Simulation summary

P-4m2 InGaSb2(100) [zincblende (110)] on Cmcm Gd3NbO7(100); r²SCAN+rVV10; work of separation: 0.95 J/m2; minimum interfacial distance: 2.07 angstrom; interface dipole potential step ΔV: 1.76 eV
orthorhombic Zn2PN3(100) covered by hexagonal Na3P(0001); r²SCAN+rVV10 with HSE06 band edges; valence band offset E_v(Na3P) − E_v(Zn2PN3): 1.59 eV; conduction band offset E_c(Na3P) − E_c(Zn2PN3): -1.46 eV
amorphous BLaO3 on GaSb; r²SCAN (remark: a learned potential made the glass; this method failed its lab check); insulator density: 4.724 g cm⁻³; high-frequency dielectric constant of the insulator: 3.303
Ni2In3/Ga2AsSb(001) stack; r²SCAN with HSE06 band edges (remark: this method failed its lab check); n-type Schottky barrier height: 0.05 eV; p-type Schottky barrier height: 0.36 eV
largely disordered NbTl on amorphous ZrO2 with 2 O/nm² between them; r²SCAN (remark: a learned potential made the glass; this method failed its lab check); effective work function: 3.855 eV
CuZn(110) on an Al-terminated Ta2AlC(0001) substrate; r²SCAN+rVV10; work of separation: 3.02 J/m2; work of adhesion (lesser of the work of separation and twice the metal surface energy): 3.02 J/m2; contact angle θ: 29 degrees; film–substrate separation: 2.11 angstrom
ScCo/c-BN(001) stack; r²SCAN with HSE06 band edges (remark: this method failed its lab check); n-type Schottky barrier height: 3.18 eV; p-type Schottky barrier height: 2.61 eV
Cmcm NbB(010) on Ia-3 Mg3P2(110); r²SCAN+rVV10 with HSE06 band edges (remark: this method failed a lab check: a barrier's change between two metals on one substrate); n-type Schottky barrier height: 0.34 eV; p-type Schottky barrier height: 1.89 eV
crystalline TaN/a-Al2O3 stack, with 2 O/nm² at the interface; r²SCAN (remark: a learned potential made the glass); work function of the separated electrode: 5.937 eV; W_sep (unrelaxed): 2.094 J/m2
Rh(001) on an ε-TaN-type TaN(10−11) substrate; r²SCAN+rVV10 (remark: this method failed its lab check); work of separation: 4.28 J/m2; work of adhesion (lesser of the work of separation and twice the metal surface energy): 4.28 J/m2; contact angle θ: 67 degrees
Ru(Os) alloy at 400 K; r²SCAN; ΔG_seg at grain boundaries: -0.034 eV; solute segregation energy at the strongest trapping site: -0.021 eV; volume misfit of the solute atom: 0.523 Å³
Ag3In/3C-SiC(110) stack; r²SCAN with HSE06 band edges (remark: this method failed its lab check); n-type Schottky barrier height: 0.80 eV; p-type Schottky barrier height: 1.42 eV
P63/mmc Os(0001) on R-3c Al2O3(0001); r²SCAN+rVV10; minimum interfacial distance: 2.46 angstrom; interface dipole potential step ΔV: 2.49 eV
Tl(0001) on ZrO2(111) (baddeleyite structure); r²SCAN+rVV10 (remark: this method failed a lab check: a work of adhesion's change between two substrates); work of separation: 0.46 J/m2; work of adhesion (lesser of the work of separation and twice the metal surface energy): 0.46 J/m2; contact angle θ: 92 degrees
tetragonal InGaSb2(100) [zincblende (110)] covered by cubic AgI(110), coincidence cell 3; r²SCAN+rVV10 with HSE06 band edges (remark: this method missed its lab check); valence band offset E_v(AgI) − E_v(InGaSb2): -1.02 eV; conduction band offset E_c(AgI) − E_c(InGaSb2): 1.14 eV
tetragonal CuAlSe2(110) on cubic CaS(100); r²SCAN+rVV10; work of separation: 0.61 J/m2; minimum interfacial distance: 2.30 angstrom; interface dipole potential step ΔV: 1.69 eV